Computed values

1. gaseous ClF2⁺, singlet, cation of: chlorine difluoride: ωB97X-D3(BJ) charge on the Cl atom from Hirshfeld population analysis (HPA) 0.78 e, charge on each fluorine atom by Hirshfeld partitioning 0.11 e